First-principles data

[HSE06-D3//r²SCAN+rVV10] SOCl2 adsorbed on the clean anatase TiO2(101) surface, coverage 0.86 per nm², intact (remark: not checked against measurements): ΔE_ads (negative means binding) = -0.91 eV